Calculated properties

DFT (PBEsol) run on AuBaGaGe2 [I-4m2, #119] finished: resistivity times mean free path, ρλ (along c) = 29.85 10⁻¹⁶ Ω m²
DFT (r2SCAN) run on BaPdSi3 [I4mm, #107] finished: resistivity times mean free path, ρλ (along c) = 23.84 10⁻¹⁶ Ω m²
DFT (PBEsol) run on SrSi [R-3m], on the lattice of SrAl finished: resistivity times mean free path, ρλ (along c) = 59.79 10⁻¹⁶ Ω m²
DFT (r2SCAN) run on AuB [P4/nmm, #129], constrained to the IrB lattice finished: resistivity times mean free path, ρλ (along c) = 6.172 10⁻¹⁶ Ω m²
DFT (PBEsol) run on LaRu2Sn2Y [P4mm, #99], constrained to the CaLaRu2Sn2 lattice finished: resistivity times mean free path, ρλ (along c) = 28.67 10⁻¹⁶ Ω m²
DFT (r2SCAN) run on YRh2Zn3 [P6/mmm] finished: resistivity times mean free path, ρλ (along c) = 8.782 10⁻¹⁶ Ω m²
DFT (PBEsol) run on MoNbW4 [P3m1, #156] finished: resistivity times mean free path, ρλ (along c) = 8.153 10⁻¹⁶ Ω m², Poisson's ratio (Hill average) = 0.299, longitudinal speed of sound in a polycrystal = 5.412 km/s, transverse speed of sound in a polycrystal = 2.898 km/s, elastic Debye temperature = 383.3 K
DFT (r2SCAN) run on CuNb2Ti3 [P4/mmm, #123] finished: resistivity times mean free path, ρλ (along c) = 20.56 10⁻¹⁶ Ω m²